Simulation summary

crystal & symmetry & case & method & remark & CBM effective mass [mₑ] \\
\hline
Ga3P2As & Cc & -3% biaxial strain in the (001) plane, other dimensions held & GGA-PBEsol & doubtful & 0.36 \\
ordered In$_{0.5}$Ga$_{0.5}$S & - & two-dimensional crystal & WC & - & 0.21 \\